First-principles data

Task: estimate the r2SCAN+rVV10 result for CdDy2Te4 [Fd-3m].
Answer: bulk modulus divided by modulus of rigidity 3.30, P-wave velocity VP 3.21 km s⁻¹, vt 1.49 km s⁻¹, mean sound speed 1.68 km s⁻¹, Debye temperature (ΘD) 153 K and minimum lattice thermal conductivity κ_min 0.32 W/(m K)